Within r²SCAN, BaBiO2Cl (space group Cmcm) is found to have a mass density of 6.22 g cm⁻³, a decomposition energy (negative if stable) of -58 meV/atom and an atomization energy per atom of 4.50 eV atom⁻¹.
Within r²SCAN, A15 Mo3Si is found to have a mass density of 9.00 g cm⁻³, a decomposition energy (negative if stable) of -63 meV/atom, an atomization energy per atom of 5.72 eV atom⁻¹ and a DOS(EF) of 0.44 per eV per atom. Measurements on it find a density of 8.8 g/cm³ (cubic).
Li2SnGeO4 (space group I-42m, No. 121) was studied in r²SCAN, where its mass density equals 4.73 g cm⁻³ and its atomization energy per atom equals 4.50 eV atom⁻¹.
ZnGa2As3H3Se (space group Cmc21, No. 36) was studied in r²SCAN, where its mass density equals 4.41 g cm⁻³, its decomposition energy (negative if stable) equals 87 meV/atom and its atomization energy per atom equals 2.79 eV atom⁻¹.